Calculated properties

At the transition-state theory on ωB97M-V//r2SCAN+rVV10 level, the reaction [C2H3O2]* + MoOF4 → F* + [C2H3O2]MoOF3 at a full inhibitor layer of acetic acid (bound by AcOH + OH* → C2H3O2* + H2O; 3.4 per nm²) on amorphous SiO₂ with 4.1×10¹⁴ OH/cm² (1.45 nm² cell, gas at 10 Pa) (remark: not checked against measurements; from a constrained structure, not a true saddle; one patch of a glass that a learned potential made; the slab has a lower form; with estimated vibrations) shows an Arrhenius activation energy for reaction from the adsorbed state (400 °C) of 0.74 eV, a decadic logarithm of the rate coefficient in s⁻¹ for reaction out of the adsorbed state at 400 °C of 7.7, a log10 of the backward rate constant (s⁻¹) at 400 °C of 7.6 and a log10 γ (γ = reaction probability per collision) at 400 °C of -2.0.